Computed values

| crystal | functional | remark | barrier height Φ<sub>Bn</sub> [eV] | barrier height Φ<sub>Bp</sub> [eV] |
|---|---|---|---|---|
| NbC/AlN(0001) metal-semiconductor junction | r2SCAN with HSE06 band edges | this method failed its lab check | 2.01 | 3.60 |